Mn at the Σ5 (310)[001] symmetric tilt grain boundary in bcc Mo, one solute atom per 0.78 nm²; r2SCAN (remark: this method missed its lab check); ΔE_seg for the most stable segregation site, bulk Mo substitutional reference (negative = attractive): -0.22 eV
Ta at the coincidence interface of Mo(110) with Ti-terminated TiN(111), one solute atom per 0.98 nm², matched at 14:13 surface cells, rotated by 0.8°, TiN strained by 0.2% and -2.7%; RPBE (remark: not checked against measurements; an idealized interface, with no sites tried inside the TiN); ΔE_seg for the most stable segregation site, bulk Mo substitutional reference (negative = attractive): 0.08 eV